Within r2SCAN + harmonic transition-state theory, S migration by the interstitial mechanism in Ni2Si (Pnma) (in the fastest direction, along [010], under 1 bar of S2, as if the solution stayed dilute and no compound formed) (remark: not checked against measurements; the small cell strains the interstitial, raising its energy; the small cell strains the saddle, raising its energy; an unconverged hop may be higher) is found to have a log₁₀ of the permeability Φ (atoms m⁻¹ s⁻¹) at 100 °C of -37.8, a log₁₀ of the permeability Φ (atoms m⁻¹ s⁻¹) at 400 °C of -13.5 and a log₁₀ of the permeability Φ (atoms m⁻¹ s⁻¹) at 800 °C of -2.1. An O atom (bonded to 4 Zn; 3.49 Å from the defect) at interstitial H (charge +1; as a hydroxyl; nearest metals Ga at 2.5 Å, Zn at 2.6 Å, Zn at 2.9 Å, Zn at 2.9 Å and Zn at 3.0 Å) in amorphous Ga-Zn oxide (Ga:Zn = 1:5) was studied in r2SCAN (remark: not checked against measurements; a learned potential made the glass; without the cell's charged background, about 0.2 eV higher per unit of positive charge; with the core hole its sign may differ), where its initial-state oxygen 1s core-electron binding energy minus its mean value in the film without defects equals 0.33 eV and its initial-state O 1s core-level shift (CLS) from the same atom's binding energy in the pristine structure equals 0.03 eV. an O2 molecule at an interstitial site in amorphous InGaZnO with an In:Ga:Zn ratio of 2:1:3 (at a site beside a void where it rests at charge 0 as a triplet O2 molecule, with O bonded to Zn at 2.36 Å, Zn at 2.43 Å, and O bonded to Zn at 2.20 Å) was studied in HISS (remark: a learned potential made the glass; not checked against measurements, and a related check on crystals missed; one site in one model; includes a lasting rearrangement of the glass), where its (-/2-) defect level below the bottom of the conduction band equals 1.57 eV. a capacitor stack at 0 V (film: wurtzite Zn0.67Mg0.33O (0001), both electrodes: Ti (0001)) (8 cation planes thick, ordered alloy with zigzag chains of the rarer cation, hcp Ti strained to fit the film, single domain) was studied in RPBE on r2SCAN+rVV10 geometries (remark: not checked against measurements; an electrode reconstructed; an interface reacted; a band edge is near the Fermi level in r2SCAN+rVV10, so carriers may spill into the film), where its electric field across the film thickness (negative when opposing the polarisation) equals 1.3 MV/cm. A C atom (in C2H7GaNO; bonded to 3 H and N; one of 2 alike) of the adsorbed product of the step O-Ga(NMe2)2* + H2O → O-Ga(NMe2)(OH)* + HNMe2 (earlier: Ga(NMe2)3 monomer binds at O-H and loses NMe2 as HNMe2) on a-InGaZnO4 (6.9 OH/nm²) (coverage 0.86 per nm²) was studied in PBEsol ΔSCF on r2SCAN+rVV10 geometries (remark: not checked against measurements; one small patch, and a learned potential made the glass; the surface is metastable, as it has a lower form; the product may have lower forms), where its core-level C 1s binding-energy shift (relative to C bonded to 3 H and N in gaseous Ga(NMe2)3) equals -0.22 eV. diffusion of the pair of substitutional S and a vacancy on Al sites in bulk CsCl-type RuAl was studied in RPBE (remark: not checked against measurements; the defect's lowest form includes an antisite, and might come apart; not relaxed in its magnetic state), where its energy barrier for migration equals 2.96 eV. An O atom (bonded to 3 In; 3.51 Å from the defect) at an O vacancy with one H 4.4 Å away (charge +1; as H on metal; the missing O was bonded to 1 In and 2 Ga; the metals nearest to the vacant site are Ga at 2.1 Å, Ga at 2.5 Å, In at 2.7 Å, In at 3.1 Å and Ga at 3.2 Å) in amorphous In-Ga oxide (In:Ga = 2:1) was studied in LAK on r2SCAN geometries (remark: such values missed their lab check; a learned potential made the glass), where its ¹⁷O C_Q equals 5.62 MHz. A Zn atom (bonded to 4 O; 2.04 Å from the defect) at an O vacancy (charge 0; the missing O was bonded to 2 In and 2 Zn; nearest metals In at 1.8 Å, In at 1.9 Å, Zn at 2.0 Å, Zn at 2.6 Å and Ga at 3.7 Å) in amorphous In-Ga-Zn oxide (In:Ga:Zn = 5:1:6) was studied in LAK on r2SCAN geometries (remark: such values missed their lab check; a learned potential made the glass), where its zinc-67 quadrupolar coupling C_Q equals -24.0 MHz.